HSE06 predicts that Pb on Si's site in alpha-quartz SiO2 in P3221 (charge +1, spin 1/2, about C1 symmetry, nucleus: O with 2 Si at 1.59 to 1.64 Å, 2.54 Å from the atom with the most spin) (remark: HSE06, which gave the structure, may spread the hole too far) has an isotropic hyperfine interaction with the oxygen-17 nucleus of -8.96 MHz, an A_dip(¹⁷O) (A∥ = A_iso + 2A_dip) of -11.9 MHz, a ¹⁷O quadrupole coupling constant of -4.80 MHz, a η_Q of 0.32, a site spin magnetisation (Voronoi-cell integration) of 0.064 electrons and an atomic s spin population ρ_s (PAW sphere) of 0.002 electrons.
PBEsol on HSE06 geometries gives an oxygen-site vacancy (V_O) in rutile TiO2 in P42/mnm (charge +1, spin 1/2, about Cs symmetry, nucleus: O with 3 Ti at 1.75 to 2.03 Å, 2.03 Å from the atom with the most spin) (remark: the defect's images may have set the spin's place; its structure isn't quite that of the measured centre) an isotropic hyperfine interaction with the oxygen-17 nucleus of 4.03 MHz, an A_dip(¹⁷O) (A∥ = A_iso + 2A_dip) of -1.48 MHz, a ¹⁷O quadrupole coupling constant of 1.04 MHz and a site spin magnetisation (Voronoi-cell integration) of 0.011 electrons.
r²SCAN on HSE06 geometries predicts that interstitial C in monoclinic ZrO2 in P21/c (charge +3, spin 1/2, about C1 symmetry, nucleus: O with 4 Zr at 2.12 to 2.27 Å, 3.02 Å from the atom with the most spin) (remark: this charge is never the stable one; in a test radical the isotropic part was over 25% off the all-electron value) has an isotropic hyperfine interaction with the oxygen-17 nucleus of -6.48 MHz and an A_dip(¹⁷O) (A∥ = A_iso + 2A_dip) of -3.16 MHz.
HSE06 gives the vacancy–vacancy complex (V_O–V_O) in HfO2 in Pca21 (charge +1, spin 1/2, on the O site with 3 Hf at a mean 2.10 Å and the O site with 4 Hf at a mean 2.18 Å, about C1 symmetry, nucleus: O with 3 Hf at 2.05 to 2.16 Å, 2.11 Å from the atom with the most spin) (remark: the electron may be partly the host's own) an isotropic hyperfine interaction with the oxygen-17 nucleus of -10.9 MHz, an A_dip(¹⁷O) (A∥ = A_iso + 2A_dip) of -3.02 MHz, a ¹⁷O quadrupole coupling constant of 0.97 MHz, a η_Q of 0.71, a site spin magnetisation (Voronoi-cell integration) of 0.042 electrons and an atomic s spin population ρ_s (PAW sphere) of 0.001 electrons.